DFT results

At the M08-SO level, Ba2Ag2Te2Se (C2/m) shows a computed E_g^dir of 3.391 eV.